Computed values

[a collision-limit estimate on ωB97M(2)//PBE0-D3(BJ)] gas-phase reaction SiMe3(OAc) → SiMe3 + OAc (remark: not checked against measurements): log10 of the upper-bound first-order rate constant (s⁻¹) in the high-pressure limit at 200 °C = -37.4, log10 of the upper-bound first-order rate constant (s⁻¹) in the high-pressure limit at 300 °C = -27.5, log10 of the upper-bound first-order rate constant (s⁻¹) in the high-pressure limit at 400 °C = -20.5
[PBE0-D3(BJ)//ωB97X-D3(BJ)] electron-impact fragmentation of SnH2I2 gas into the cation SnHI2⁺ and the atomic anion H⁻ (remark: not checked against measurements): Eth (thermochemical, 0 K) = 9.78 eV
[B2GP-PLYP-D3(BJ)//ωB97X-D3(BJ)] gas-phase dissociative ionization e⁻ + MgH(tBu) → Mg(tBu) + H⁺ + 2 e⁻ (remark: not checked against measurements): Eth (thermochemical, 0 K) = 16.32 eV
[HSE06//r2SCAN+rVV10] hydroxylated (0001) surface of α-quartz SiO2, initially with 9.7 geminal silanol groups nm⁻², after adsorbing 1.4 HCl nm⁻², 1.44 nm² supercell: vacuum level offset between the modified and unmodified surfaces (modified minus unmodified), referenced to the bulk-like region of the slab = 0.25 eV
[rev-vdW-DF2] CH3C(CH2)NC(CH3)NCCH2 on δ-Ni2Si(100), Ni-terminated, in the b < a < c axis setting (remark: this method missed its lab check on binding energies): ΔG_ads (harmonic approximation, 200 °C, 10 Pa) = -1.85 eV, ΔG_ads (harmonic approximation, 300 °C, 10 Pa) = -1.49 eV, ΔG_ads (harmonic approximation, 400 °C, 10 Pa) = -1.14 eV
[r2SCAN-D4//ωB97X-D3(BJ)] gas-phase dissociative ionization e⁻ + HCOOMe → CH2OCHO + H⁺ + 2 e⁻, parent molecule: methyl formate: Eth (thermochemical, 0 K) = 17.58 eV
[r2SCAN+rVV10] clean W(110), reaction [C2H3O2]* + MoCl5 → Cl* + [C2H3O2]MoCl4* at a full inhibitor layer of acetic acid (bound by AcOH → C2H3O2* + ½ H2; 7.4 per nm²), surface cell area 1.48 nm² (remark: not checked against measurements; the adsorbed precursor is ionized, so this holds only at about one per cell): ETS − EIS, with the adsorbed state as initial state (IS) = 2.88 eV
[scalar-relativistic CCSD(T)] free pair of neutral argon and yttrium atoms, lowest state found, referenced to the free atoms (remark: not checked against measurements): interatomic potential energy U(r) at r = 0.8 Å = 314.2 eV, interatomic potential energy U(r) at r = 0.9 Å = 208.2 eV, interatomic potential energy U(r) at r = 1 Å = 138.9 eV, interatomic potential energy U(r) at r = 1.1 Å = 94.96 eV, interatomic potential energy U(r) at r = 1.2 Å = 66.63 eV, interatomic potential energy U(r) at r = 1.3 Å = 46.49 eV